At the DFT-r2SCAN level, monoclinic AgZnMgSrSi₂ (space group Cm) (remark: doubtful: it includes the strain energy of another functional's geometry) shows a ΔE_mix vs. P3̄m1 SrMgAg₂Si₂ and P3̄m1 SrMgZn₂Si₂ of 13.38 meV atom⁻¹.